Calculated properties

KBrO3 (space group R3m) by r²SCAN (remark: signs depend on the cell's orientation) → second-harmonic coefficient (d33) 3.12 pm/V, second-harmonic coefficient (d31) 2.16 pm/V, second-harmonic coefficient (d22) -0.89 pm/V
ordered MgTe0.5Se0.5 (space group R3m) by r²SCAN (remark: signs depend on the cell's orientation) → second-harmonic coefficient (d33) 7.32 pm/V, second-harmonic coefficient (d22) -4.90 pm/V, second-harmonic coefficient (d31) -3.78 pm/V